Calculated properties

HISS gives O-vacancy defect in a-In-Ga-Zn-O of metal composition In:Ga:Zn = 4:2:3 (atomic) (mean over samples) (remark: a learned potential made the glass; not checked against measurements) an E_m (long-range, from the deepest site), q = +2 of 1.63 eV.